Computed values

Calculations on an added Ni atom in a-SiOCN (11% H) (charge +1, Fermi level at mid-gap, mean over cells' lowest sites) with PBEsol on r2SCAN geometries (remark: not checked against measurements; the glass is a bond-switching model) yield an E_sol (ref. bulk Ni) of 2.76 eV and a solution energy referenced to the isolated Ni atom of -2.70 eV.
Calculations on an O atom (bonded to 3 Ga; 2.96 Å from the defect) at an O vacancy (charge +2; the missing O was bonded to 3 Ga and 1 Zn; nearest metals Ga at 1.9 Å, Ga at 2.3 Å, Zn at 2.5 Å, Ga at 2.8 Å and Ga at 3.0 Å) in amorphous Ga-Zn oxide (Ga:Zn = 5:1) with r2SCAN (remark: not checked against measurements; a learned potential made the glass; includes a lasting rearrangement of the glass; without the cell's charged background, about 0.2 eV higher per unit of positive charge; with the core hole its sign may differ) yield an initial-state oxygen 1s core-electron binding energy minus its mean value in the film without defects of 0.65 eV and an initial-state O 1s core-level shift (CLS) from the same atom's binding energy in the pristine structure of 0.18 eV.
With DD-PBE0 on HSE06 geometries, we obtain for Mn on Ga's site next to interstitial F in wurtzite GaN [P63mc] (charge +2, spin 1/2, about Cs symmetry, nucleus: Ga with 4 N at 1.90 to 2.03 Å, 3.51 Å from the atom with the most spin) (remark: may be spin-contaminated; the isotropic part lacks core polarization) a gallium-69 contact hyperfine constant of 33.8 MHz and an axial hyperfine coupling constant b of ⁶⁹Ga (with A∥ = a + 2b) of -1.54 MHz.
Calculations on Be on Ga's site next to a vacancy of O in beta-Ga2O3 [C2/m] (charge 0, spin 1/2, on the Ga site with 4 O at a mean 1.84 Å and the O site with 3 Ga at a mean 1.91 Å, about Cs symmetry, nucleus: Ga with 6 O at 1.93 to 2.12 Å, 3.08 Å from the atom with the most spin, mean of 2 alike) with r2SCAN on HSE06 geometries (remark: this charge is never the stable one; the isotropic part lacks core polarization; in a test radical the isotropic part was over 25% off the all-electron value) yield a gallium-69 contact hyperfine constant of 54.5 MHz and an axial hyperfine coupling constant b of ⁶⁹Ga (with A∥ = a + 2b) of 0.70 MHz.
Calculations on one Ar atom in ZrSiO₄ glass (at one cell's lowest site, centred 2.78 Å from the nearest atom of the undisturbed glass, closest contact Ar to O 2.94 Å) with r2SCAN+rVV10 (remark: not checked against measurements; a learned potential made the glass) yield an energy of solution from the gas phase (negative if energetically favourable) of -0.12 eV and a ZPE correction to E_sol of 0.02 eV.
Calculations on an In atom (bonded to 6 O; 3.70 Å from the defect) at an O vacancy holding one H (charge +1; as H on metal; the missing O was bonded to 3 In; nearest metals In at 2.1 Å, In at 2.2 Å, In at 2.9 Å, In at 3.7 Å and In at 3.7 Å) in amorphous In-Ga-Zn-O (In:Ga:Zn = 4:1:1) with r2SCAN (remark: not checked against measurements; a learned potential made the glass; without the cell's charged background, about 0.2 eV higher per unit of positive charge; with the core hole its sign may differ) yield an initial-state indium 1s core-electron binding energy minus its mean value in the film without defects of -0.34 eV and an initial-state In 1s core-level shift (CLS) from the same atom's binding energy in the pristine structure of -0.01 eV.
Calculations on F bound to the Ti vacancy in TaTiN₂ [I4₁/amd] (F next to 6 N and 2 Ta and 1 Ti) with r2SCAN+rVV10 on rescaled r2SCAN geometries (remark: not checked against measurements; the real crystal is probably full of vacancies, unlike this ideal one) yield an E_b of interstitial F to the vacancy (no ZPE, E_b > 0 for attraction) of 1.66 eV and a zero-point-corrected vacancy binding energy E_bind of interstitial F (ZPE from r2SCAN, positive when binding is favorable) of 1.66 eV.
Calculations on the Pᵢ defect in GeAsSe [Pnna] with DD-RSH-CAM (remark: a lower state may be missing; the guest may have taken a host atom's site; this method missed its lab check) yield a (2+/+) thermodynamic transition level above the valence band edge of 0.55 eV.
With HSE06 (relaxed in HSE06) + transition-state theory with r2SCAN prefactors, we obtain for interstitial O in non-crystalline In-Zn oxide of metal ratio In:Zn = 2:1 (mean over sites) (remark: a learned potential made the glass; not checked against measurements; it may sooner change its charge at most sites; a lower hop is often missed) a log10 k_hop, O-O bond passing to a different O pair via the lowest barrier, k in s⁻¹, q = 0, 100 °C of -5.6, a log10 k_hop, O-O bond passing to a different O pair via the lowest barrier, k in s⁻¹, q = 0, 250 °C of -0.1 and a log10 k_hop, O-O bond passing to a different O pair via the lowest barrier, k in s⁻¹, q = 0, 400 °C of 2.9.
Calculations on randomly placed Nb atoms on Ru sites in Ru [P63/mmc] (12.0 per 100 lattice sites) with PBEsol yield a typical nearest-neighbor distance d(Nb–Nb) of 2.81 Å, a typical nearest-neighbor distance from Nb to Ru of 2.62 Å and a typical nearest-neighbor distance d(Ru–Ru) of 2.61 Å.
Calculations on gaseous HfCl3(OCH2CF3) (name: trichloro(2,2,2-trifluoroethoxo)hafnium) with G0W0@ωB97X-D3(BJ)//ωB97X-D3(BJ) (remark: not checked against measurements) yield a binding energy of occupied level 19, counted from the highest, with levels of like energy grouped of 25.4 eV, a binding energy of occupied level 20, counted from the highest, with levels of like energy grouped of 32.0 eV, a binding energy of occupied level 21, counted from the highest, with levels of like energy grouped of 38.6 eV and a binding energy of occupied level 22, counted from the highest, with levels of like energy grouped of 41.4 eV.
With PBEsol, we obtain for the band of the Si-O stretch of OH bonded to Si (2 modes per cell) at the reacting site after the step Hf-O-H* + GaMe3 → Hf-O-GaMe2* + CH4 (earlier: HfCl4 binds at O-H and loses Cl as HCl, then H2O replaces the grafted group's Cl with OH, releasing HCl (three times)) on hydroxylated α-cristobalite SiO₂(101) (single silanols, 4.9 OH/nm²) (1.6 nm² cell) (remark: not checked against measurements; the product may have lower forms) an integrated IR absorption intensity per cell, polarised along the surface normal of 120 km/mol.
With r2SCAN+rVV10, we obtain for the reaction WF5* → WF4* + F* (further dissociation; following WF6 → WF5* + F*; the grafted W is bonded to four Ta of the surface) on Ta(110) surface, no adsorbates or surface termination groups (1.23 nm² cell) (remark: the starting surface has a lower form) a q_B(reacting Ta, TS) of 0.18 e, a q_B(reacting W, TS) of 1.39 e and a q_B(reacting F, TS) of -0.76 e.
With r2SCAN ΔSCF, we obtain for the In_Sn–Vac_O pair in alpha-stannous oxide [P4/nmm] (charge +1, atom: O with 3 Sn at 2.15 to 2.26 Å and 1 In at 2.41 Å, 2.4 Å from the defect) (remark: such values missed their lab check) an O 1s core-electron binding energy shift (ΔCEBE) relative to the pristine lattice of 0.03 eV, an initial-state component of the oxygen 1s XPS chemical shift, referenced to the defect-free host of 0.16 eV and a ΔE_B(O 1s) due to final-state effects (vs. the pristine host) of -0.13 eV.
With r2SCAN ΔSCF on r2SCAN+rVV10 geometries, we obtain for a Cl atom (bonded to Al) of intact adsorbed AlCl3 on fluorine-terminated m-HfO₂(001) with a bridging F density of 7.6 nm⁻² (coverage 0.95 per nm²) (remark: its lab check passed, but had no case like this; one of several forms of this termination; the surface is metastable, as it has a lower form) an E_B(Cl 2p3/2) (adsorbate-free surface E_vac = 0, calibrated to one experimental line) of 204.43 eV.
Calculations on Au on Si's site next to Bi on Si's site in diamond cubic Si [Fd-3m] (charge -1, spin 1/2, about C1 symmetry, nucleus: Si with 3 Si at 2.32 to 2.36 Å and 1 Au at 2.37 Å, 3.91 Å from the atom with the most spin) with DD-PBE0 on HSE06 geometries yield a site spin magnetisation (Voronoi-cell integration) of 0.159 electrons.